DFT results

Q: What does rev-vdW-DF2 give for Fe3Si2W [P4/mmm, #123]?
A: The electronic DOS in a window of about ±0.4 eV centered on the Fermi energy is 0.595 states/eV per atom.

Q: What does DFT-PBEsol give for Ni3PtAl8 [Pm-3m]?
A: The electronic DOS in a window of about ±0.4 eV centered on the Fermi energy is 0.428 states/eV per atom, the Voigt–Reuss–Hill shear modulus is 54.23 GPa, the Young's modulus (Voigt–Reuss–Hill average) is 142.1 GPa, the ΔH_mix relative to PtAl2 (Fm-3m) and NiAl2 (Fm-3m) is 4.134 meV per atom, the Poisson's ratio from the Hill-averaged bulk and shear moduli is 0.310 and the aggregate compressional wave velocity VP is 6.125 km s⁻¹.

Q: What does optB88-vdW give for PbSbY2Zr2 [Imma, #74]?
A: The electronic DOS in a window of about ±0.4 eV centered on the Fermi energy is 0.842 states/eV per atom.

Task: estimate the DFT-r2SCAN result for CoNi2P6Si3 [C2, #5].
Answer: electronic DOS in a window of about ±0.4 eV centered on the Fermi energy 0.439 states/eV per atom, max. Γ phonon freq. (computed cell) 524.0 cm^-1 and ΔH_mix relative to NiSiP2 (P-4m2) and CoSiP2 (P-4m2) 2.021 meV per atom

Task: estimate the DFT-PBEsol result for SV [Pnma, #62].
Answer: electronic DOS in a window of about ±0.4 eV centered on the Fermi energy 0.855 states/eV per atom

Task: estimate the PBEsol+SOC result for stannite-type Cu2GeMnSe4.
Answer: electronic DOS in a window of about ±0.4 eV centered on the Fermi energy 0.172 states/eV per atom, largest on-site spin moment 4.157 Bohr magnetons and largest magnitude of the atomic orbital moment μL 0.016 Bohr magnetons

Task: estimate the DFT-PBEsol result for N6Ta4VZr [P-6, #174] (using the Ta4NbVN6 cell parameters).
Answer: electronic DOS in a window of about ±0.4 eV centered on the Fermi energy 0.163 states/eV per atom

Task: estimate the DFT-r2SCAN result for Lu2ScCo3C6 [C2].
Answer: electronic DOS in a window of about ±0.4 eV centered on the Fermi energy 0.396 states/eV per atom, max. Γ phonon freq. (computed cell) 1348 cm^-1 and ΔH_mix relative to ScCoC2 (Amm2) and LuCoC2 (Amm2) 6.258 meV per atom

Task: estimate the DFT-HSE06 result for Al2Ba4MgZn3 [Cm, #8].
Answer: electronic DOS in a window of about ±0.4 eV centered on the Fermi energy 0.571 states/eV per atom, max. Γ phonon freq. (computed cell) 276.4 cm^-1 and ΔH_mix relative to Ba2Zn2Al (Immm) and Ba2Mg2Al (Immm) 4.523 meV per atom

Task: estimate the DFT-r2SCAN result for Mn6MoPt3W2 [C2/m, #12] (remark: doubtful).
Answer: electronic DOS in a window of about ±0.4 eV centered on the Fermi energy 0.642 states/eV per atom, spin polarization near the Fermi level -41.77 % and largest on-site spin moment 2.758 Bohr magnetons

Q: What does DFT-PBEsol give for C2Y [Cmmm, #65] (remark: doubtful: the cells may differ in a second way, such as a distortion that only some of them made, so their differences needn't come from the stated change)?
A: The electronic DOS in a window of about ±0.4 eV centered on the Fermi energy is 0.295 states/eV per atom and the max. Γ phonon freq. (computed cell) is 1040 cm^-1.

Task: estimate the DFT (LDA) result for La4Ga2Al4SnGe [Imm2].
Answer: electronic DOS in a window of about ±0.4 eV centered on the Fermi energy 0.477 states/eV per atom

Q: What does optB88-vdW give for LaFeRhSi2 [F222]?
A: The electronic DOS in a window of about ±0.4 eV centered on the Fermi energy is 0.572 states/eV per atom.

Q: What does BEEF-vdW give for CuPtTi4 [Cmmm, #65]?
A: The electronic DOS in a window of about ±0.4 eV centered on the Fermi energy is 0.882 states/eV per atom.

Task: estimate the SOGGA11 result for AlAs2Ga2N [Cm, #8].
Answer: electronic DOS in a window of about ±0.4 eV centered on the Fermi energy 0.057 states/eV per atom

Task: estimate the TPSS result for IrRuNi2Si2 [P4mm].
Answer: electronic DOS in a window of about ±0.4 eV centered on the Fermi energy 0.926 states/eV per atom, spin polarization near the Fermi level -8.95 % and largest on-site spin moment 0.547 Bohr magnetons